DFT results

Within r²SCAN-D4/SMD//B3LYP-D4, the aqueous cleavage of the Ge-H bond of GeH(SiH3)2-H (a cluster model of SiGe) by F⁻ (3 further explicit waters, etchant at 1 mol/L, direct path with no adduct) (remark: this method missed its lab check; ωB97M-V's barriers for Ge and SiGe are far above those from measured etch rates) is found to have a largest free energy barrier at 25 °C measured from the reactants or any preceding minimum of 179.8 kJ mol⁻¹ and a decadic logarithm of the Eyring–Polanyi rate per bond in s⁻¹ at 25 °C with etchant at 1 mol dm⁻³ of -18.7.